DFT results

amorphous indium gallium oxide with an atomic In:Ga ratio of 1:1, O atom (bonded to 1 In and 2 Ga at 1.85 to 2.24 Å), undefected host, quenched structure no. 6 by r2SCAN with semicore states (remark: such values missed their lab check; a learned potential made the glass) -> ¹⁷O C_Q -4.50 MHz
the gas-phase insertion W(CH3)6 + SiF2 → W(SiF2CH3)(CH3)5 by r2SCAN-D4//ωB97X-D3(BJ) (ωB97X-V for some structures) (remark: the same calculation in ωB97M-V missed its lab check on activation energies) -> ΔH‡ (298 K, singlet path, vs. separated reactants) -5.2 kJ mol⁻¹
lattice diffusion of N in fcc Au by r²SCAN (remark: this method missed its lab check) -> relative energy of substitutional N, referenced to the most stable N state there 0.34 eV, E(N_i) − E(most stable N state there) 0.00 eV
cubic diamond (C), substitutional La, charge-neutral paramagnetic centers with 1 unpaired electron, N_def = 1×10^20 cm^-3 by r2SCAN + T-matrix and Boltzmann transport (remark: this method missed its lab check; leaves out scattering by the defect's spin or reorientation; rough, as its electronic state depends on the k-points; the force constants are rough) -> lattice thermal conductivity reduction at 300 K 85 %, increase in thermal resistivity at 300 K 2.4 m K/kW
F/W(110) at a coverage of 4.7 atoms/nm², recoil ejection of F from the surface, F knocked outward at 0° to the surface normal, starting 0.12 Å below the highest atom, 3 F-W bonds to the substrate, 0.85 nm² supercell at 0 K by r2SCAN+rVV10 on r2SCAN geometries (remark: the same calculation in r2SCAN missed its lab check on differences between elements' cohesive energies) -> frozen-geometry removal energy E_rem of neutral F 5.26 eV
rupture of the silicon–silicon bond in a Si(SiH3)F2-SiH3 cluster representing silicon by HO2⁻ in aqueous medium without loss of the oxygen–oxygen bond, microsolvated by 3 extra waters, 1 mol/L etchant, associative route by PBE0-D3(BJ)/SMD//B3LYP-D4 (remark: this method missed its lab check; another of the molecules may react from a side branch more easily) -> ΔG‡ at 25 °C (maximum rise in G from the reactants or any prior minimum) 60.0 kJ mol⁻¹, log10 of the pseudo-first-order Eyring rate constant per bond in s⁻¹ at 25 °C and 1 mol/L etchant 2.3
hydroxylated monoclinic HfO2(-111), with 2.3 terminal OH and 2.3 bridging OH per nm², band of the bend of OH bonded to two Hf (mixed with the Hf-O stretch of OH bonded to two Hf; the lower in wavenumber of 2 such; one mode per cell) at the reacting site before the step O-HfCl3* + H2O → O-HfCl2(OH)* + HCl (earlier: HfCl4 binds at O-H and loses Cl as HCl), 1.3 nm² cell by rev-vdW-DF2 (remark: such values missed their lab check in r2SCAN+rVV10) -> harmonic vibrational frequency 477 cm-1
LaCl3(10-10), reaction La(Me2amd)2* + Cl* + H(Me2amd)(g) → La(Me2amd)3* + HCl(g) (Me2amd = N,N'-dimethylacetamidinate) at a top La atom (originally bonded to 8 Cl), surface area of 1.96 nm² per cell by rev-vdW-DF2//r2SCAN+rVV10 (remark: not checked against measurements; a state may be metastable) -> reaction energy of ligand uptake 1.33 eV
near-interface Zn_Al in an a-Al2O3/a-InGaZnO4 stack, 4.9 Å deep in the a-Al2O3 layer measured from interface 2, bonded to 5 O by TASK (remark: one site in one model; one charge is only metastable; the glass itself may hold the carrier; involves a charge at which the stack's own anions bond to each other; the same calculation in HSE06 missed its lab check) -> (+1/0) charge transition level above the VBM of amorphous InGaZnO4 -0.17 eV
[CoI2(H2O)4] dissolved in water, geometry: octahedral, multiplicity: 4 by B3LYP-D4/C-PCM with no outer waters -> smallest bond length between Co and I 2.796 Å, greatest distance from Co to a bonded I atom 2.859 Å, shortest Co–O(aqua) bond length 2.127 Å, maximum Co–O(water) bond length 2.146 Å
reaction Ni(iPr-dad)* → Ni(CH3CH(CH3)NCHCHNC(CH3)CH3)* + H* on Al-terminated Ni2Al3(10-11), iPr-dad: 1,4-diisopropyl-1,4-diazabutadiene by r2SCAN+rVV10//rev-vdW-DF2 (remark: this method puts whole depositions too far uphill) -> energy of reaction with all species adsorbed separately 0.12 eV
cubic SrTiO3 (Pm-3m) containing 1.0×10²¹ cm⁻³ substitutional H on O sites (2.08% site fraction), periodic neutral impurities, r2SCAN lattice of the undoped host, spin-orbit coupling neglected by HSE06 on r2SCAN geometries (remark: this method missed its lab check) -> optical mass m_opt of the unperturbed host bands filled to the same electron concentration 0.692 mₑ, unscreened plasma energy of the undoped host in the rigid-band approximation at the same electron concentration 1.45 eV
diffusion of the pair of substitutional C and a vacancy on N sites along the Σ5 (210)[001] symmetric tilt grain boundary in rock-salt TiN by RPBE (remark: not checked against measurements) -> ΔE_seg (reference: same defect in bulk TiN, negative = segregation favored) -0.03 eV
interstitial Au in amorphous Si3N4, ground-state site in each structural model, averaged over models by r2SCAN+rVV10 on r2SCAN geometries (remark: not checked against measurements; a learned potential made the glass; the guest binds to a flaw of the glass in some cells) -> charge-state transition level (+1/−1) referenced to the VBM 1.53 eV
aqueous SiF3-NHCH3 + HF2⁻ reaction (Si–N cleavage, SiCN cluster model), microsolvated by 3 extra waters, 1 mol/L etchant, associative route by r2SCAN-D4/SMD//B3LYP-D4 (remark: this method missed its lab check) -> Gibbs free energy of the fourth transition state (Si-N bond cleavage) relative to the separated reactants at 25 °C -58.8 kJ mol⁻¹, G_rel of the product complex (25 °C, reference: infinitely separated reactants) -116.8 kJ mol⁻¹
ZrN (Fm-3m), in shear on (111) along [1-10], other stresses relaxed by RPBE -> true (Cauchy) shear stress when sheared by 21% 24.9 GPa, true (Cauchy) shear stress when sheared by 24.5% 25.2 GPa, true (Cauchy) shear stress when sheared by 26.2% 24.9 GPa, true (Cauchy) shear stress when sheared by 28% 24.2 GPa
Hf (P63/mmc), Ag migration by the interstitial mechanism by optB86b-vdW on r2SCAN geometries (remark: the same calculation in r2SCAN missed its lab check) -> height of the highest saddle point above the substitutional configuration of the diffusing atom 3.34 eV
α-Al2O3, O self-interstitial next to a La substitutional on Al, most stable geometry for each charge state by DD-r2SCAN (remark: not checked against measurements) -> lowest principal value of the elastic dipole tensor for q = -2, EF = E_VBM (positive = expansive) 23.0 eV, second-largest principal value of the elastic dipole tensor Pij at q = -2 with the Fermi level at the valence band edge (positive sign for expansion) 61.4 eV, maximum principal elastic dipole, charge -2, EF − E_VBM = 0 (positive for expansion) 66.4 eV
amorphous indium gallium oxide with an atomic In:Ga ratio of 1:2, O atom (bonded to 2 In and 1 Ga; to 3 In and 1 Ga without the defect; 3.18 Å from the defect) at interstitial H (charge -1; as a hydroxyl; nearest metals Ga at 2.3 Å, Ga at 2.5 Å, Ga at 2.5 Å, Ga at 2.6 Å and In at 3.0 Å) by HSE06 on r2SCAN geometries (remark: such values missed their lab check; a learned potential made the glass; metals trap two of the electrons, and in HSE06 such forms are almost never as stable as charge +1; includes a lasting rearrangement of the glass) -> ¹⁷O C_Q 3.82 MHz
homogeneous gas reaction SiH(CH3)3 + NH2 → SiH(CH2)(CH3)2 + NH3 (abstraction route) by ωB97X-D3(BJ) -> first reactant's reacting C–H bond length 1.10 Å, MBO of the reacting C–H bond in reactant 1 0.93, C Hirshfeld charge (reaction site, first reactant) -0.24 e
clean β-Si3N4(0001) surface, O atom (in OH; bonded to H, and to Si of the surface; donating an H bond to N) of reacted HCOOH (split into OH (on Si) and CHO (on N and Si)), θ = 0.67 nm⁻² by r2SCAN ΔSCF on r2SCAN+rVV10 geometries (remark: its lab check passed, but had no case like this; the surface is metastable, as it has a lower form; other products may be lower) -> BE(O 1s) relative to E_vac of the surface prior to adsorption (single-line experimental calibration) 537.48 eV
the aqueous cleavage of the Si-Si bond of Si(OH)3-SiH2PH2 (a cluster model of phosphorus-doped silicon) by F⁻, 3 further explicit waters, etchant at 1 mol/L, associative path by r2SCAN-D4/SMD//B3LYP-D4 (remark: this method missed its lab check) -> ΔG‡ at 25 °C (maximum rise in G from the reactants or any prior minimum) 45.2 kJ mol⁻¹, log10 of the pseudo-first-order Eyring rate constant per bond in s⁻¹ at 25 °C and 1 mol/L etchant 4.9
hafnium-doped GeO2 in the rutile (P42/mnm) structure (Hf on 2.08% of Ge sites, 7.5×10²⁰ Hf atoms per cm³), periodic array of neutral dopants, at the undoped r2SCAN lattice, site symmetry mmm by r²SCAN (remark: not checked against measurements) -> average bond length around Hf 2.019 Å, off-site displacement of the hafnium atom 0.00 Å, avg. NN bond length of the replaced host atom (undoped) 1.888 Å
CH4 adsorbed on GaAs(100)-(2×2), ending in As dimers with one H each, adsorbed as the whole molecule, 0.78 per square nanometre by RPBE-D3//r2SCAN+rVV10 (remark: not checked against measurements) -> energy of adsorption, negative when adsorption is favorable -0.17 eV
missing O atom with H added, near the boundary of amorphous HfO2 on amorphous SiO2 (model 2), 0.3 Å into the a-HfO2 from interface 1 by r²SCAN (remark: one site in one model; a metastable level in HSE06; the glass itself may hold the carrier; the same calculation in HSE06 missed its lab check) -> (+1/0) charge transition level above the VBM of amorphous HfO2 4.01 eV
zinc-blende ZnS(110), with one H2S for each top Zn, a third of them split into SH and H, band of the S-H stretch of hydrogen-bonded SH2 bonded to Zn (the higher in wavenumber of 2 such; one mode per cell) at the reacting site after the step S-H* + MoO2Cl2 → S-MoO2Cl* + HCl, 1.2 nm² cell by PBEsol (remark: not checked against measurements; the product may have lower forms; rough, from few k-points) -> in-plane infrared intensity Ix + Iy per cell 1400 km/mol
a shorted capacitor of polar (Pca21) Hf0.5Zr0.5O2 (001) between N-ended TiN(111) electrodes, 8 cation planes thick, ordered alloy, rock-salt TiN strained to fit the film, abrupt single-domain model, polarization counted from cubic fluorite, with 1/2 O added for each outermost cation at its top interface, at the top electrode by r2SCAN+rVV10 (remark: this method missed its lab check; an electrode reconstructed; includes any change in the interface's bonding) -> ferroelectric modulation of the electron barrier height (polarisation away from minus towards the electrode) 0.52 eV, effective screening length of the electrodes 0.036 Å
GaN(10-10) + 18.3 H/nm² (adsorbed on the bare surface), reaction 1/2 H2(g) → H(surface), surface area of 0.99 nm² per cell by rev-vdW-DF2//r2SCAN+rVV10 (remark: not checked against measurements; a rebuilt layer, which a real surface needn't reach) -> mean energy of reaction for building up this coverage from zero -0.51 eV, mean energy of reaction for raising the coverage from 12.2 per nm² to this value 0.19 eV
gas-phase dissociation CuCl(NCMe)⁻ (rearranged) → Cu(NCMe)⁻ (as loosely held pieces) + Cl, NCMe: acetonitrile by ωB97M-V//ωB97X-D3(BJ) (remark: not checked against measurements; the ion may have a lower form) -> dissociation energy D_0 4.42 eV
alpha-quartz SiO2, Ag substitutional on Si, spin magnetic moments of 1 and 0 μB in charge states 0 and -1, respectively by DD-r2SCAN -> charge-state transition level (0/−1) referenced to the VBM 4.01 eV, charge-state transition level (0/−1) under the CBM 6.57 eV
Al1 N1, Zr substitutional on Al next to an Y substitutional on Al, most stable geometry for each charge state by DD-r2SCAN (remark: not checked against measurements) -> charge-state +1 relaxation volume, Fermi level pinned to the valence band edge 20.8 Å3, Ω_rel for q = +1 with EF at the conduction-band minimum 27.9 Å3, rate of change of the formation energy with equibiaxial tensile strain in (001), charge +1, Fermi level at the top of the valence band -451 meV/%, minimum ∂E_form/∂ε over orientations, uniaxial tension along [100] with lateral relaxation, charge state +1, Fermi level at Ev -164 meV/%, max. dE_f/dε over orientations (uniaxial stress ∥ [100], tensile ε > 0, q = +1, EF = E_VBM) -159 meV/%
tetragonal Al3 Os2 (No. 139), free-standing (110) slab, 0.88 nm thick,, 4-monolayer film, J ∥ [1-1-1], 300 K by RPBE on rescaled r2SCAN geometries (remark: not checked against measurements) -> ballistic electrical conductance per unit transverse length 6.09 G₀/nm, specific ballistic conductance Gb/A 0.530 ×10¹⁵ S/m², per-area ballistic conductance ratio (G/A)/(G/A)_bulk 1.77, conductivity normalised by its bulk value at the same constant τ 1.34